Simulation summary

Task: estimate the DFT-r2SCAN result for LaY2Ga6 [P-31m].
Answer: density of states within about 0.4 eV of the Fermi energy 0.398 states/eV per atom

Task: estimate the DFT-HSE06 result for a neutral Pd vacancy (next to 2 Fe and 10 Pd) in Pd₇Fe [Fm3̄m] (32-atom cell, Fe-rich) (remark: doubtful: it includes the strain energy of another functional's geometry).
Answer: ΔE_f 1.18 eV

Task: estimate the DFT-r2SCAN result for a neutral Cr vacancy (next to 9 Cr and 5 V) in Cr₅V₃ [P4/mmm] (32-atom cell).
Answer: density of states within about 0.4 eV of the Fermi energy 0.823 states/eV per atom

Task: estimate the DFT (LDA) result for a (100)-oriented surface of Ga₂Sc₂La [I4/mmm] (6.6 Å film) (remark: doubtful: it includes the strain energy of another functional's geometry).
Answer: γ_surf 1.39 J/m²